{"compound": "SrAu3Zn2", "space_group": "P6/mmm", "system": "Al substituting for Zn, 1 in 12", "method": "r²SCAN+SOC", "density of states within about 0.4 eV of the Fermi level [states/eV per atom]": 0.379}
{"compound": "BaNiZnGe2", "space_group": "F222, No. 22", "method": "DFT-LDA", "density of states within about 0.4 eV of the Fermi level [states/eV per atom]": 0.556}
{"compound": "Ba2Ir3O9", "space_group": "I23", "method": "HSE03", "density of states within about 0.4 eV of the Fermi level [states/eV per atom]": 0.367}
{"compound": "Ca2BiAs", "space_group": "P4/mmm", "system": "neutral Bi-on-As antisite, 32-atom cell", "method": "GGA-PBEsol", "density of states within about 0.4 eV of the Fermi level [states/eV per atom]": 0.389}
{"compound": "MnCu2Ga", "space_group": "Fm-3m, No. 225", "system": "vanadium-on-Mn substitution, substitution level 1/8", "method": "r²SCAN", "density of states within about 0.4 eV of the Fermi level [states/eV per atom]": 0.338, "spin polarisation near the Fermi level [%]": -5.29, "net spin moment of the cell [μB]": 29.84, "largest spin moment on one atom [μB]": 3.957}
{"compound": "Y3TiGa12", "space_group": "P4/mmm, No. 123", "method": "r²SCAN+D3(BJ)", "density of states within about 0.4 eV of the Fermi level [states/eV per atom]": 0.384}
{"compound": "La2Zn4Al3Si", "space_group": "C222, No. 21", "system": "Mg-on-Zn substitution (Mg(Zn)) (site 2 of 3), substitution level 1/12", "method": "vdW-DF2", "density of states within about 0.4 eV of the Fermi level [states/eV per atom]": 0.308}
{"compound": "VPd2Zn", "space_group": "P4/mmm, No. 123", "system": "neutral Pd-on-Zn antisite (Pd(Zn)), periodic cell with 32 atoms", "method": "r²SCAN", "density of states within about 0.4 eV of the Fermi level [states/eV per atom]": 0.668}
{"compound": "Fe2CoGaC", "space_group": "P2/m, No. 10", "system": "N-on-C substitution (N(C)), substitution level 1/6", "method": "GGA-PBEsol", "density of states within about 0.4 eV of the Fermi level [states/eV per atom]": 0.954, "spin polarisation near the Fermi level [%]": -27.58, "net spin moment of the cell [μB]": 10.92, "largest spin moment on one atom [μB]": 0.870}
{"compound": "1T-niobium(IV) sulfide", "system": "Ge-on-Nb substitution (Ge(Nb)), substitution level 1/9", "method": "HSE06+D3(BJ)", "density of states within about 0.4 eV of the Fermi level [states/eV per atom]": 0.335}
{"compound": "Co7P4", "space_group": "P-6m2, No. 187", "method": "DFT-LDA", "density of states within about 0.4 eV of the Fermi level [states/eV per atom]": 1.017, "spin polarisation near the Fermi level [%]": -23.67, "largest spin moment on one atom [μB]": 0.655}
{"compound": "SrPd2Bi", "space_group": "R-3m, No. 166", "system": "neutral Pd interstitial (Pd(i)), periodic cell with 32 atoms", "method": "r²SCAN", "density of states within about 0.4 eV of the Fermi level [states/eV per atom]": 0.427}
{"compound": "Ca2Cu7Al3", "space_group": "P2/m, No. 10", "system": "neutral Al-on-Cu antisite (Al(Cu)) (site 1 of 5), periodic cell with 24 atoms", "method": "GGA-PBEsol", "density of states within about 0.4 eV of the Fermi level [states/eV per atom]": 0.431}
{"compound": "Cr23C6", "space_group": "Fm-3m, No. 225", "method": "DFT-LDA", "density of states within about 0.4 eV of the Fermi level [states/eV per atom]": 0.870}
{"compound": "LaCuO3", "space_group": "Imma, No. 74", "method": "HSE12s", "density of states within about 0.4 eV of the Fermi level [states/eV per atom]": 0.191}
{"compound": "BaZnBiSb", "space_group": "C2/m, No. 12", "method": "HSE", "density of states within about 0.4 eV of the Fermi level [states/eV per atom]": 0.162}
{"compound": "Au3Sn2Sb2", "space_group": "C2/m, No. 12", "system": "Pd-on-Au substitution (Pd(Au)) (7-fold site), substitution level 1/12", "method": "HSE", "density of states within about 0.4 eV of the Fermi level [states/eV per atom]": 0.360}
{"compound": "C15 TiCr2", "system": "Sn-on-Ti substitution (Sn(Ti)), substitution level 1/8", "method": "r²SCAN", "density of states within about 0.4 eV of the Fermi level [states/eV per atom]": 0.654}
{"compound": "Li4IrO5", "space_group": "I4/m, No. 87", "system": "F-on-O substitution (F(O)) (next to 1 Ir and 5 Li), x_F = 6.67%", "method": "GGA-PBEsol", "remark": "doubtful: the average over energy may be far from the value at the Fermi level itself, and can even change the other way", "density of states within about 0.4 eV of the Fermi level [states/eV per atom]": 0.480}
{"compound": "Pt2Si (diplatinum silicide)", "space_group": "P31m, No. 157", "system": "Mg-on-Si substitution (Mg(Si)) (site 1 of 2), substitution level 1/9", "method": "MS-B86bl", "density of states within about 0.4 eV of the Fermi level [states/eV per atom]": 0.301}
{"compound": "SrCu2Si2", "space_group": "I4/mmm", "system": "Pt substituting for Cu, 1 in 10", "method": "HSE", "density of states within about 0.4 eV of the Fermi level [states/eV per atom]": 0.284}
{"compound": "ScTi2Pt9", "space_group": "P4/mmm, No. 123", "method": "LAK", "density of states within about 0.4 eV of the Fermi level [states/eV per atom]": 0.373}
{"compound": "Mg3Ru", "space_group": "I4/mmm, No. 139", "system": "neutral Ru vacancy (V(Ru)), periodic cell with 32 atoms", "method": "vdW-DF3-opt2", "density of states within about 0.4 eV of the Fermi level [states/eV per atom]": 0.537}
{"compound": "WRuCu2Al6", "space_group": "Amm2", "method": "optB88-vdW", "density of states within about 0.4 eV of the Fermi level [states/eV per atom]": 0.453}